{"compound": "Ba₃Sn₈ intermetallic", "space_group": "P3̄m1, trigonal", "method": "DFT-LDA", "average volume per atom [A^3/atom]": 34.9}